Computed values

Compound & Case & Theory & Remark & I$_{IR}$ per cell (in-plane, x + y) [km/mol] \\
\hline
α-cristobalite SiO2(101) with 4.9 single silanols per nm² & band of the O-H stretch of hydrogen-bonded OH bonded to Si (the 2nd highest in wavenumber of 4 such; one mode per cell) at the reacting site before the step Si-O-H* + HfCl4 → Si-O-HfCl3* + HCl (earlier: SiCl4 binds at O-H and loses Cl as HCl, then H2O replaces the grafted group's Cl with OH, releasing HCl (three times)), 1.6 nm² cell & GGA-PBEsol & not checked against measurements; rough, from few k-points & 1400 \\